First-principles data

Compound & System & Functional & Remark & Result \\
\hline
Cu(CH3C(O)CHC(CH2)O)(acac) adsorbed on Al/Cu-terminated θ-CuAl2(101) & acac: acetylacetonate & optB88-vdW//rev-vdW-DF2 & the same calculation in rev-vdW-DF2 missed its lab check; some starts fell apart, so it may be short-lived & formation energy taking Cu(s), CH$_4$(g), H$_2$O(g) and H$_2$(g) as the reference states 7.29 eV \\
atomic N adsorbed on Rh(111) precovered with 1.9 (Cp) per nm² & 1.57 nm² cell & optB88-vdW//rev-vdW-DF2 & the same calculation in rev-vdW-DF2 missed its lab check on clean surfaces & formation energy w.r.t. NH$_3$(g) + H$_2$(g) 0.36 eV \\
HCO adsorbed on Ir(111) precovered with 7.8 CO per nm² & 1.03 nm² cell & optB88-vdW//rev-vdW-DF2 & the same calculation in rev-vdW-DF2 missed its lab check on clean surfaces; the layer rearranges into a higher form than its reference, and a lower one may exist & formation energy taking CH$_4$(g), H$_2$O(g) and H$_2$(g) as reference states 1.42 eV; adsorption energy difference from the bare surface (positive if weaker) 0.33 eV \\
CH3CHOH adsorbed on Ru(0001) precovered with 1.9 (MeCp) per nm² & 1.59 nm² cell & optB88-vdW//rev-vdW-DF2 & the same calculation in rev-vdW-DF2 missed its lab check on clean surfaces & formation energy taking CH$_4$(g), H$_2$O(g) and H$_2$(g) as reference states 1.37 eV \\